Calculated properties

r2SCAN meta-GGA predicts that CdGeP2 (cadmium germanium phosphide) in P-4m2 (on the lattice of ZnGeP2) has an average nearest-neighbor distance of 2.315 angstrom and a mean distance d_avg of the 4 nearest atoms from the Cd site of 2.411 angstrom.